Computed values

formula  space group  theory  density-of-states mass of the electrons [mₑ]  electrons' least distance to the next band, among the states near their edge [eV]  electron mass in the lightest direction [mₑ]  electron mass in the heaviest direction [mₑ]  electrons' distance to the next band at their edge [eV]  density-of-states mass of the holes [mₑ]
ScTeI  F-43m  r2SCAN+D4  1.15  0.00  0.76  0.76  0.00  2.55